Calculated properties

compound  symmetry  system  functional  remark  γ_surf [J/m2]
(110)-oriented Bi2OSF2 surface  Pmc2_1, no. 26  3.4 Å film  DFT-LDA  doubtful: it includes the strain energy of another functional's geometry  0.5